DFT results

When an Al atom (in AlCl2; bonded to 2 Cl, and to 3 O of the surface) of the adsorbed product of the step O-H* + AlCl3 → O-AlCl2* + HCl on α-Al2O3 (0001) (hydroxylated, bridging OH: 15.3 nm⁻²) (at a coverage of 0.73/nm²) is calculated with r²SCAN ΔSCF on r²SCAN+rVV10 geometries (remark: its lab check passed, but had no case like this; the product may have lower forms), the core-level Al 2p3/2 binding-energy shift (relative to the substrate's own line) is 1.16 eV, the initial-state part of the Al 2p3/2 shift (relative to the substrate's own line) is 0.99 eV and the final-state (screening) part of the Al 2p3/2 shift (relative to the substrate's own line) is 0.17 eV.